{"compound": "La₃Cu₃Bi₄", "space_group": "#220", "method": "HSE06", "calculated widest gap near the Fermi level [eV]": 0.537, "calculated gap between filled and empty levels [eV]": 0.537}
{"compound": "CsK₂CoO₂", "space_group": "#139", "system": "Ba-on-Cs substitution (Ba_Cs), 1 in 5", "method": "r2SCAN+rVV10", "remark": "doubtful", "calculated widest gap near the Fermi level [eV]": 1.007}
{"compound": "Ba3Ti2SnO9", "space_group": "P-3m1", "method": "r2SCAN0", "calculated widest gap near the Fermi level [eV]": 5.085, "calculated gap between filled and empty levels [eV]": 5.085}
{"compound": "Cs₂HfBrI₅", "space_group": "#107", "system": "Cl-on-Br substitution (Cl_Br), 1 in 4", "method": "r2SCANh", "calculated widest gap near the Fermi level [eV]": 3.097, "calculated gap between filled and empty levels [eV]": 3.097}